First-principles data

| Compound | Symmetry | Case | Method | Remark | Result |
|---|---|---|---|---|---|
| gaseous Mo(C2H4)⁻ | - | quartet, anion of: (ethylene)molybdenum | ωB97X-D3(BJ) | a ground state's spin is unsure | zero-point energy 1.383 eV; lowest harmonic wavenumber 487 cm-1; highest harmonic wavenumber 3132 cm-1 |
| wurtzite cadmium selenide | - | Mo_{Cd} center | r²SCAN+rVV10 | - | distance from the Mo atom to its nearest neighbour, Se (charge +2) 2.45 Å; displacement of the Mo atom from the lattice site (charge +2) 0.02 Å; distance from the Mo atom to its nearest neighbour, Se (charge +1) 2.51 Å; displacement of the Mo atom from the lattice site (charge +1) 0.13 Å; distance from the Mo atom to its nearest neighbour, Se (charge 0) 2.58 Å; displacement of the Mo atom from the lattice site (charge 0) 0.07 Å |
| aqueous cleavage of the Ge-S bond of Ge(OH)3-SGeH3 (a cluster model of sulfur-passivated germanium) by OH⁻ | - | 3 extra explicit H2O, [etchant] = 1 M, associative pathway | ωB97M-V/C-PCM//B3LYP-D4 | this method missed its lab check; the change with temperature is unreliable | log10 of the Eyring rate per bond in s⁻¹ (80 °C, 1 mol/L of etchant) 7.2 |
| Mo | Im-3m | in hydrostatic tension | PBEsol | past the first instability in r2SCAN | hydrostatic tensile stress (at 18% mean linear strain) 46.0 GPa; hydrostatic tensile stress (at 20% mean linear strain) 44.9 GPa |
| beta-Ga2O3 | C2/m | As on O's site, on the O site with 4 Ga neighbours at a mean 2.01 Å, net spin 1 μB at charge +4 and 0 μB at charge +3 | DD-r²SCAN | it has rearranged away from the named sites; one charge is never the lowest (negative U); an unsure charge correction | transition level above valence band (+4/+3) 2.50 eV; transition level below conduction band (+4/+3) 3.04 eV |
| gallium nitride | - | Fe_{Ga}-Va_{N}, charge +1, spin 5/2, about Cs symmetry, nucleus: Ga with 4 N at 1.94 to 1.96 Å, 3.19 Å from the atom with the most spin, mean of 2 alike | PBEsol on HSE06 geometries | - | quadrupole coupling eQVzz/h of ⁶⁹Ga 6.89 MHz; net spin on the atom (in its Voronoi cell) 0.015 electrons |
| amorphous In-Ga oxide (In:Ga = 1:5) | - | O vacancy holding one H (charge 0; as H on metal; the missing O was bonded to 1 In and 2 Ga; nearest metals In at 1.9 Å, Ga at 2.0 Å, Ga at 2.3 Å, Ga at 3.2 Å and Ga at 3.6 Å) | HSE06 on r²SCAN geometries | not checked against measurements; a learned potential made the glass; this form is never the stable one in HSE06 | standard deviation of the whole ESR pattern from In, Ga and H hyperfine splittings 274.3 mT; standard deviation of the whole ESR pattern from In, Ga and H hyperfine splittings (without the nucleus that adds most) 48.9 mT; participation ratio of the spin (as a share of a cell of about 180 atoms) 0.044 |
| underdense amorphous InGaZnO4 of density 4.75 g/cm³ | - | 24 In atoms, quenched sample no. 7, free of defects | r2SCAN | such values missed their lab check, which had only other elements; a learned potential made the glass | mean size of the quadrupole coupling C_Q of ¹¹⁵In (over all) 230 MHz; mean size of the quadrupole coupling C_Q of ¹¹⁵In (over the 17 bonded to 5 O) 229 MHz; mean size of the quadrupole coupling C_Q of ¹¹⁵In (over the 5 bonded to 6 O) 184 MHz |
| α-Al2O3 | R-3c | In on Al's site, charge +1, spin 1/2, about C1 symmetry, nucleus: Al with 6 O at 1.85 to 1.97 Å, 3.33 Å from the atom with the most spin | r²SCAN on HSE06 geometries | the isotropic part lacks core polarization | isotropic ²⁷Al hyperfine coupling a -9.34 MHz; axial ²⁷Al hyperfine coupling b (A∥ = a + 2b) 0.66 MHz |
| gas-phase reaction Sn(iPr)(NMe2)3 + H2O → Sn(iPr)(NMe2)2(OH) + HNMe2 | - | - | r²SCAN-D4//PBE0-D3(BJ) | not checked against measurements | reaction enthalpy at 298 K -32.3 kJ/mol |
| bare Ru(0001) | - | reaction MoO2Cl2 → MoO2Cl2* (between the inhibitors) at a full inhibitor layer of (dimethylamino)trimethylsilane (bound by SiMe3(NMe2) → SiC5H14N* + ½ H2; 1.9 per nm²), 1.57 nm² cell, gas at 10 Pa | transition-state theory on r²SCAN+rVV10 | not checked against measurements; a lower path may exist; from a constrained structure, not a true saddle; the inhibitors move aside, over an unknown barrier; the product can fall back, so it assumes a further step that takes 1 s; the top may be a constrained point on the way into the layer; with estimated vibrations | log10 of the net rate per site in s⁻¹, ignoring competing reactions (250 °C) 4.2; log10 of the net rate per site in s⁻¹, ignoring competing reactions (400 °C) 3.8; log10 of the net rate per site in s⁻¹, ignoring competing reactions (550 °C) 2.5 |
| interstitial Ca in amorphous SiO2 | - | charge state q = +1, electron chemical potential at midgap, average over the cells' most stable sites | r2SCAN | not checked against measurements; a learned potential made the glass | solution energy (against bulk Ca) -0.99 eV; solution energy (against a free Ca atom) -3.09 eV |